Simulation summary

When cubic ordered Mg0.5Cd0.5 (space group Pm-3m, No. 221) is calculated with PBEsol, the mean density of states in a window of roughly ±0.2 eV centred on E_F is 0.339 states/eV per atom and the average v_F is 12.45 10⁵ m/s.
We ran PBEsol on tetragonal ordered Ba0.5Sr0.5Si2 (space group I-4m2, No. 119) (+1.5% biaxial strain in the (001) plane, other dimensions held) and found that its mean density of states in a window of roughly ±0.2 eV centred on E_F is 0.309 states/eV per atom, its energy relative to the unstrained structure is 3.698 meV per atom and its mean in-plane normal stress in the tension-positive convention is 1.672 GPa.
When monoclinic YScIn2N4 (space group Cm, No. 8) (+1.5% shear strain between [001] and [010]) is calculated with HSE06, the calculated E_g^dir is 2.307 eV.
We ran EAM (force field) on orthorhombic TiMo2 (space group Fmmm, No. 69) (+0.5% biaxial strain in the (010) plane) and found that its energy relative to the unstrained structure is 0.918 meV per atom and its mean in-plane normal stress in the tension-positive convention is 1.800 GPa.